When Zr(Ti) (11-fold site) in Ti2Si3 (space group Fmmm) (1 of 12 replaced) is calculated with PBEsol, the DOS within ~0.4 eV of EF is 0.341 states/eV per atom. We ran OFR2 on W2Mo4NbCrC8 (space group Cm) and found that its DOS within ~0.4 eV of EF is 0.328 states/eV per atom. We ran PBEsol on a neutral N interstitial in Ag4BiSb (space group F-43m) (24-atom cell) and found that its DOS within ~0.4 eV of EF is 0.348 states/eV per atom. We ran PBEsol on Ir2Ni (space group I4/mmm) and found that its DOS within ~0.4 eV of EF is 1.277 states/eV per atom. We ran r²SCAN on a neutral Hf-on-Ge antisite in HfIrGe (space group P63mc) (36-atom cell) and found that its DOS within ~0.4 eV of EF is 0.481 states/eV per atom. We ran r²SCAN+rVV10 on Sb(P) (6-fold site) in HfCr6P4 (space group P-6m2) (1 of 12 replaced) and found that its DOS within ~0.4 eV of EF is 0.628 states/eV per atom, its DOS spin polarization near EF is 0.80 %, its total spin moment ms of the cell is 32.58 μB and its highest spin magnetic moment among all atomic sites is 2.337 μB. We ran LDA on CoNi2Sb (space group P4/mmm) and found that its DOS within ~0.4 eV of EF is 0.951 states/eV per atom. When a neutral Co vacancy in TiCoSi (space group P4/nmm) (24-atom cell) is calculated with r²SCAN, the DOS within ~0.4 eV of EF is 0.673 states/eV per atom.